Computed values

MgZnO2 (Pmc21) with Nb on 12.5% of the Mg sites (2.6×10²¹ cm⁻³), ordered alloy, periodic array of neutral dopants, at the undoped r2SCAN lattice, no spin-orbit coupling / LAK on r2SCAN geometries (remark: not checked against measurements) / band velocity at the Fermi surface normalized to the undoped band's (corrected for the dopant array's band folding) 0.97 / retained spectral weight (unfolded band, Fermi surface) 96 % / relative Nb weight in the band's Fermi-surface states 3.0 % / projection of the pristine host band onto the atom the dopant replaces, at the Fermi surface 1.1 %
ruthenium (P6$_{3}$/mmc), Co impurity on the (0001) surface, stepped (01-19), unreconstructed, step type: A (close-packed, square microfacet), step sequence: alternating A/B, avg. terrace width: 10.5 Å, Co line density: 1 per 8.1 Å of step, Co adatom site: terrace hcp hollow / DFT (PBEsol) / Co magnetic moment 1.6 μ_B
beta-silicon nitride (P6$_{3}$/m), Nb-on-Si substitution (Nb$_{Si}$), charge 0, spin 1/2, about Cs symmetry, nucleus: Si with 4 N at 1.69 to 1.77 Å, 2.97 Å from the atom with the most spin / hybrid DFT (HSE06) / local spin population from Voronoi analysis 0.010 electrons / s-orbital spin population in the atom's PAW sphere 0.004 electrons / p contribution to the site's PAW-sphere spin magnetisation 0.003 electrons / d-orbital spin population in the atom's PAW sphere 0.003 electrons
gaseous Cr(CO)4(OH2), name: aquatetracarbonylchromium / binary-encounter-Bethe (BEB) theory on Hartree-Fock orbitals with an ωB97M-V threshold (remark: not checked against measurements; its ionization threshold is unsure) / k$_{ion}$ (Maxwellian electrons, k$_{BT}$ = 2 eV) 8.1e-16 m³/s / k$_{ion}$ (Maxwellian electrons, k$_{BT}$ = 3 eV) 4.1e-15 m³/s / k$_{ion}$ (Maxwellian electrons, k$_{BT}$ = 5 eV) 2e-14 m³/s / k$_{ion}$ (Maxwellian electrons, k$_{BT}$ = 10 eV) 1e-13 m³/s
sphalerite-type AlN with Sr and Zr occupying 8.33% and 8.33% of the cation sublattice, respectively, relaxed lattice parameters and positions (zero stress), one Al$_{40}$Sr$_{4}$Zr$_{4}$N$_{48}$ SQS, no configurational averaging / DFT (PBEsol) (remark: not checked against measurements) / relative energy with respect to the wurtzite phase 49.1 meV per formula unit
the reaction SiHCl3* → SiHCl2* + Cl* on Si-terminated IrSi(011) (axes b < a < c) precovered with 2.5 CH2CHCH2 per nm², 1.57 nm² cell / r2SCAN+rVV10//rev-vdW-DF2 (remark: not checked against measurements) / ΔE$_{r}$ (each adsorbed species calculated separately) -1.05 eV
NO* → N* + O* elementary step on the (110) facet of ZrAl$_{3}$ in the D0₂₃ structure (Al termination) / rev-vdW-DF2 (remark: this method missed its lab check) / E$_{TS}$ − E$_{IS}$, with the adsorbed reactant as initial state 0.15 eV
water-induced Si–Ge bond scission in aqueous Si(GeH$_{3}$)(OH)$_{2}$-GeH$_{3}$ (a molecular model of SiGe), neat H₂O, 6 added explicit H₂O, direct route other than the lowest-lying one located, no intermediate adduct / r2SCAN-D4/SMD//B3LYP-D4 (remark: this method missed its lab check; ωB97M-V's barriers for Ge and SiGe are far above those from measured etch rates) / ΔG‡ at 25 °C (maximum rise in G from the reactants or any prior minimum) 60.9 kJ/mol
amorphous In-Ga-Zn-O (In:Ga:Zn = 1:3:6), O atom (bonded to 2 Ga and 2 Zn at 1.88 to 2.28 Å), defect-free, melt-quenched sample 6 / HSE06 on r2SCAN geometries (remark: such values missed their lab check; a learned potential made the glass) / ¹⁷O QCC (C_Q) -2.82 MHz
low-cristobalite SiO$_{2}$ (101) facet terminated by single silanols at 4.9/nm², surface O atom (bonded to Si, and to W of the adsorbate; 0.4 Å below the adsorbate-free surface's top heavy atom) beside the adsorbed product of the step O-W(NtBu)2(NMe2)* + O3 → O-W(NtBu)2(NMeCH2-OOOH)* (earlier: W(NtBu)2(NMe2)2 binds at O-H and loses NMe2 as HNMe2), θ = 0.61 nm⁻² / r2SCAN ΔSCF on r2SCAN+rVV10 geometries (remark: its lab check passed, but had no case like this; the product may have lower forms) / binding energy E$_{b}$ of the oxygen 1s level with respect to the vacuum level of the surface without adsorbates (calibrated to one measured line) 537.12 eV / ΔBE(O 1s) vs. the substrate peak -0.85 eV / initial-state O 1s chemical shift referenced to the substrate signal 0.07 eV / final-state term of ΔE$_{B}$(O 1s) relative to the substrate peak -0.92 eV
aqueous conversion of [Cd(H3SiO4)(OH)(H2O)4] (distorted octahedral, singlet, ligand bound by 1 O, protonated at O ×3) to [Cd(H3SiO4)(OH)(H2O)2] (tetrahedral, singlet, ligand bound by 1 O, protonated at O ×3), balanced by liquid water; ligand, in any protonation state: silicate / r2SCAN-D4/SMD//B3LYP-D4 with no outer waters (remark: not checked against measurements) / ΔG° at 25 °C 4.1 kJ/mol
an O vacancy near the interface of SiO2 on relaxed Si0.5Ge0.5(001), 0.1 Å into the Si0.5Ge0.5 from interface 1, total charge 0, reaction: Si-Si + H2 → Si-H + H-Si / HSE06 + transition-state theory with a kT/h prefactor (remark: one path at one site in one model; the reactants have a lower arrangement; not checked against measurements) / log10 of the zero-point-energy-corrected forward reaction frequency in Hz (s⁻¹) at 125 °C -5.7 / log10 of the zero-point-energy-corrected forward reaction frequency in Hz (s⁻¹) at 400 °C 2.1
h-boron nitride (P6$_{3}$/mmc), C-on-B substitution (C$_{B}$), total magnetic moment 1 μB for q = 0 and 0 μB for q = -1 / HISS (remark: such values missed their lab check) / structural relaxation energy of the q = 0 state from the atomic positions of the q = -1 state 1.01 eV / Huang-Rhys parameter for charge state 0, from the relaxed geometry of charge state -1 26 / effective vibrational quantum ħΩ at charge 0 along the generalized coordinate Q between charge states 0 and -1 36 meV / structural relaxation energy of the q = -1 state from the atomic positions of the q = 0 state 0.65 eV / Huang-Rhys parameter for charge state -1, from the relaxed geometry of charge state 0 10 / effective vibrational quantum ħΩ at charge -1 along the generalized coordinate Q between charge states 0 and -1 56 meV
freestanding (100)-oriented tetragonal Hf$_{0.5}$Zr$_{0.5}$O$_{2}$ (P42/nmc) thin film with a thickness of 8 cation layers, Miller indices referred to a 3.6 × 3.6 × 5.2 Å cell, alternating Hf and Zr planes, 1 O each replaced by 2 Cl per surface per 37 Å² cell / r2SCAN+rVV10 (remark: not checked against measurements) / interlayer separation Δz between cation planes 1 and 2 (plane 1 at the surface, two-face average) 1.544 Å / interlayer separation Δz between cation planes 2 and 3 (plane 1 at the surface, two-face average) 1.938 Å / interlayer separation Δz between cation planes 3 and 4 (plane 1 at the surface, two-face average) 1.740 Å / interlayer separation Δz between cation planes 4 and 5 (plane 1 at the surface, two-face average) 1.825 Å
germanium, substitutional Hg dopant (Hg$_{Ge}$), at the measured lattice, charge 0, spin 1, about C3v symmetry, nucleus: Ge with 4 Ge at 2.44 to 2.46 Å, 4.01 Å from the atom with the most spin, mean of 6 alike / hybrid DFT (HSE06) (remark: the ground state is unsure; probably depends on the cell's size; sensitive to the k-mesh; the isotropic part lacks core polarization) / isotropic component of the germanium-73 hyperfine tensor -0.38 MHz / ⁷³Ge dipolar hyperfine constant T (A∥ = a$_{iso}$ + 2T) -1.03 MHz
adsorbate-free Ir(111), band of the antisymmetric C-H stretch of CH3 bonded to C (4 modes per cell) at the reacting site after the step ZnEt2 → ZnEt* + Et*, 1.0 nm² supercell / rev-vdW-DF2 (remark: such values missed their lab check in r2SCAN+rVV10; the product may have lower forms) / intensity-weighted band center in the harmonic approximation 2951 cm^-1